Within RPBE on rescaled r²SCAN geometries, Ar trapped at a vacancy of Ti in Ti5Si3 (space group P63/mcm) (the lowest of the inequivalent Ti sites) (remark: not checked against measurements; includes the vacancy's move to another kind of site) is found to have a log₁₀ c<sub>v</sub> for 50% Ar trapping at 100 °C (c<sub>v</sub> in vacancies per host atom) of -15.0, a log₁₀ c<sub>v</sub> for 50% Ar trapping at 400 °C (c<sub>v</sub> in vacancies per host atom) of -9.0 and a log₁₀ c<sub>v</sub> for 50% Ar trapping at 800 °C (c<sub>v</sub> in vacancies per host atom) of -6.3.